The (010) surface of Mg2Cd2HgS5 [Cm] (4.1 Å film) was studied in rSCAN (remark: doubtful: it includes the strain energy of another functional's geometry), where its surface energy σ equals 0.4 J/m2.